First-principles data

Al3Ni4 (space group I4/mmm) | r2SCAN | formation enthalpy: -0.40 eV/atom
MgFeCu2N (space group P4/mmm) | r2SCAN (remark: doubtful: two programs disagree under PBEsol) | maximum local spin moment: 2.395 μB
SrMnTeO6 (space group P312) | MS-PBEl | directionally averaged hole effective mass (harmonic mean): 2.932 mₑ | maximum local spin moment: 2.754 μB
Sb2Ga2SSe5 (space group Cm), ε = +1.5% along [001], all other strain components zero | rev-vdW-DF2 (remark: doubtful: the gap is so narrow that the bands may be crossed or inverted) | calculated bandgap energy: 0.11 eV
ordered Al0.8Ga0.2P (space group I-4) | DD-r²SCANH | calculated E_g (direct): 2.968 eV
Na2GeBr3Cl2I (space group Cm) | HSE06 | calculated E_g (direct): 1.951 eV
Al5N3As2 (space group I4/mmm) | PBEsol | cell volume per atom: 13.0 A^3/atom
Ti2Ir3Ni2Al3 (space group P4mm) | PET-OMat-S (machine-learned potential) | B_0: 195 GPa
orthorhombic GeS (space group Pnma), sheared by +1.8% between the [010] and [001] axes | PBE0-1/3 (remark: doubtful) | optical constant k at λ = 589 nm: 0.000
ordered Mg0.25Hg0.75Se (space group R3m) | LDA | formation enthalpy: -0.47 eV/atom
GeSi5C5Sn (space group Pmm2) | HSE06 | near-Fermi-level density of states (DOS, window half-width ≈ 0.4 eV): 0.092 states/eV per atom
Zn4Cd6SeSTe8 (space group P1), -0.5% (001) biaxial strain | r2SCAN | effective mass of electrons: 0.10 mₑ